Simulation summary

According to LAK on r2SCAN geometries, a Zn atom (with a share of the trapped electrons; neighbours O at 2.01 and 2.12 Å; nearest metal Zn at 2.44 Å; 1.78 Å from the defect) at an O vacancy (charge 0; the missing O was bonded to 1 Ga and 2 Zn; nearest metals Zn at 1.8 Å, Zn at 2.4 Å, Ga at 3.5 Å, Zn at 3.6 Å and Zn at 3.6 Å) in amorphous form of InGaZnO$_{4}$ (remark: such values missed their lab check; a learned potential made the glass; it may ionize in a larger cell; includes a lasting rearrangement of the glass) has a ⁶⁷Zn quadrupolar coupling constant C_Q of 36.1 MHz and an asymmetry parameter of the nuclear quadrupole interaction of 0.69.